DFT results

We ran PBE on Ba2Mn2OSe2F2 (space group #139) (spin-polarized, FM) and found that its E_f is -2.28 eV/atom.

When Rb2TaNbO6 (space group P4/mmm) is calculated with LDA, the GH is 134.1 GPa, the VRH-averaged elastic modulus E is 331.5 GPa, the elastic modulus C11 is 448.9 GPa, the elastic modulus C12 is 89.57 GPa and the elastic modulus C13 is 89.47 GPa.

We ran PBEsol on a sheet of Mo2SeS3 (+2.4% uniaxial strain along a shortest lattice vector, other dimensions held) and found that its calculated energy band gap is 1.56 eV.

When MoN (space group #194) (uniaxial [0001] strain of +0.8%) is calculated with r2SCAN (remark: doubtful: the average over energy may be far from the value at the Fermi level itself, and can even change the other way), the density of electronic states g(E) within roughly 0.2 eV on either side of the Fermi level is 0.363 states/eV per atom.

When Ge2Si (space group #156) (uniaxial [11-20] strain of -0.75%) is calculated with PET-MAD-S 1.6 (machine-learned potential), the atomic volume is 21.8 A^3/atom.

We ran optB88-vdW on In2GaAl2P5 (space group #8) (biaxially strained by +2.25% in the (100) plane) (remark: doubtful) and found that its electron effective mass m* is 0.24 mₑ.

We ran PBE on AgSrAsS3 (space group Cc) and found that its calculated energy band gap is 1.99 eV.

When Ca2ZrTiO6 (space group #87) is calculated with PBE, the atomic volume is 12.4 A^3/atom.

When ordered Ge0.5Si0.5O2 (space group #65) (uniaxial [001] strain of +1.2%) is calculated with PBEsol, the lowest optical phonon frequency at Γ (imaginary shown as negative) is 185.6 cm⁻¹.

When cubic Sr2NiWO6 is calculated with PBEsol, the crystallographic density Dx is 7.066 g/cc, the mean nearest-neighbour distance is 2.098 Å, the unit-cell parameter a is 7.846 Å and the mean distance d_avg of the 6 nearest atoms from the Ni site is 2.004 Å. In experiments on Sr2NiWO6 (tetragonal double perovskite, I4/m), the density is 6.97 g/cm³ (powder, nanostructure, 292 K, X-ray density, nanocrystalline, 49 nm crystallites, XRD Rietveld refinement).

When NaLiBa2Bi2 (space group #189) is calculated with PBE+D3(BJ), the electron effective mass m* is 0.09 mₑ.

When ordered In0.5Al0.5N (space group #160) is calculated with rev-vdW-DF2, the hole effective mass mh* harmonically averaged over directions is 0.289 mₑ.

When ZrWC2 (space group #25) is calculated with MACE-MPA-0 (machine-learned potential), the atomic volume is 11.6 A^3/atom.

We ran PBE on LaScTa2O8 (space group #3) and found that its lowest optical phonon frequency at Γ (imaginary shown as negative) is 49.39 cm⁻¹.

We ran r2SCAN on LaCrTeO6 (space group P-31c) and found that its unit-cell parameter a is 5.169 Å, its unit cell dimension c is 10.41 Å, its crystallographic density Dx is 5.716 g/cc, its mean nearest-neighbour distance is 1.993 Å, its smallest first-neighbour distance of lanthanum is 2.448 Å and its d_max from La to its first coordination shell is 2.448 Å.

We ran HSE06@PBE on LiNbS3 (space group #148) (uniaxial [1-100] strain of -1.5%) and found that its calculated energy band gap is 1.74 eV.

When MoPt2Si3 (space group #26) (uniaxial [001] strain of -1%) is calculated with PBE, the density of electronic states g(E) within roughly 0.4 eV on either side of the Fermi level is 0.201 states/eV per atom.

We ran PET-OMat-S (machine-learned potential) on InGaAl2N4 (space group #156) and found that its E_f is -0.77 eV/atom.

We ran PBE on TlInP2 (space group #160) and found that its unit-cell parameter a is 4.268 Å, its unit cell dimension c is 20.90 Å, its crystallographic density Dx is 5.757 g/cc, its mean nearest-neighbour distance is 2.598 Å, its smallest first-neighbour distance of phosphorus is 2.582 Å and its d_max from P to its first coordination shell is 2.646 Å.

When Cs2Cd2I3Br3 (space group #166) is calculated with LDA, the E_f is -1.38 eV/atom.

We ran rSCAN on WHfO4 (space group #119) (5 GPa) and found that its calculated energy band gap is 0.00 eV.

When Tb2Mn12P7 (space group #174) is calculated with PBE, the atomic volume is 12.8 A^3/atom.

We ran PBE on a sheet of TaS2 (+2.4% biaxial strain in its plane) and found that its E_vac − EF is 6.10 eV.

When TaReS4 (space group #187) (6 GPa) is calculated with r2SCAN+rVV10, the atomic volume is 17.1 A^3/atom.

When ZnSnO2 (space group P4mm) is calculated with LDA, the electron effective mass m* is 0.48 mₑ.

When CuAu-I Ga0.5Al0.5As is calculated with PBE+D3(BJ) (remark: without LO-TO splitting), the highest phonon wavenumber at q = 0 (without LO–TO splitting) is 371 cm⁻¹.

When AgCrO2 (space group #12) (biaxially strained by -0.75% in the (010) plane) is calculated with PBEsol, the net spin moment is 0.00 μB/atom.

When KBiSn2O6 (space group #25) is calculated with PBE (remark: doubtful), the hole effective mass mh* harmonically averaged over directions is 1.387 mₑ.

We ran PBE+rVV10L on a sheet of WReS4 (+2% uniaxial strain in its plane, at right angles to a shortest lattice vector) and found that its density of electronic states g(E) within roughly 0.2 eV on either side of the Fermi level is 0.440 states/eV per atom.

When Ta3Zr2NbN3 (space group Cm) (+1.5% biaxial strain in the (001) plane, other dimensions held) is calculated with r2SCAN, the density of electronic states g(E) within roughly 0.2 eV on either side of the Fermi level is 0.322 states/eV per atom, the E(ε) − E(0) is 10.93 meV/atom and the average of the two in-plane principal stresses (tension taken as positive) is 8.094 GPa.

We ran WC on HfTaTi2Si4 (space group #47) (remark: doubtful: it includes the strain energy of another functional's geometry) and found that its E_f is -0.47 eV/atom.

We ran PBEsol on Ba2HfZrO6 (space group #123) (biaxially strained by -1.6% in the (110) plane) (remark: doubtful) and found that its static k value is 51.3.